Calculated properties

With RPBE, we obtain for Ni substituting for Al at the Σ3 (111)[1-10] symmetric tilt grain boundary in CsCl-type NiAl (1.76 solute atoms per nm²) (remark: not checked against measurements) a segregation energy from the same sort of site in bulk NiAl (negative if bound) (most stable site) of -0.04 eV.